Computed values

r2SCAN run on copper (Fm-3m), Ni-Cl pair (Ni on Cu's site and Cl on Cu's site), 108-site cell, d_pair = 3.72 Å, site-to-site distance 3.57 Å, 4 host neighbors in common finished: shortest Cl-Cu distance = 2.55 Å, displacement of Cl off the lattice site = 0.12 Å